Simulation summary

| compound | case | method | remark | energy relative to AbC AccA stacking [meV per unit cell] | interlayer spacing between the facing atomic planes [Å] | electrostatic potential step (vacuum above minus below) [mV] |
|---|---|---|---|---|---|---|
| a bilayer of GaSe-type Ga2SeTe (Se-Ga-Ga-Te from the bottom) on SnSe2 midway between AbC AccA and AbC BaaB stacking | sites lettered from the bottom, anions in capitals, strained to a common lattice | r2SCAN+rVV10 | not checked against measurements | 17.53 | 3.321 | 403.6 |